HSE06 run on hexagonal La2O3 [P-3m1], Al on La's site next to a vacancy of O, charge +1, spin 1/2, on the O site with 6 La at a mean 2.73 Å, about Cs symmetry, nucleus: La with 7 O at 2.38 to 2.70 Å, 6.15 Å from the atom with the most spin (remark: the isotropic part lacks core polarization) finished: isotropic ¹³⁹La hyperfine coupling a = 14.6 MHz, axial ¹³⁹La hyperfine coupling b (A∥ = a + 2b) = 0.26 MHz